DFT results

| crystal | symmetry | method | result |
|---|---|---|---|
| KP2Pa | R-3m | r²SCAN+rVV10 shifted to the HSE06 gap | long-wavelength limit of the optical refractive index n∞ 2.99; high-frequency dielectric constant 8.91; n(589 nm) 3.97; optical birefringence (λ → ∞) 0.672; double refraction for 589 nm light 1.414; direct absorption onset at α = 1 μm⁻¹ 2.17 eV |
| CdLaRbS3 | Cmcm | r²SCAN+rVV10 shifted to the HSE06 gap | long-wavelength limit of the optical refractive index n∞ 2.17; high-frequency dielectric constant 4.69; n(589 nm) 2.27; optical birefringence (λ → ∞) 0.110; double refraction for 589 nm light 0.128; Vd 16 |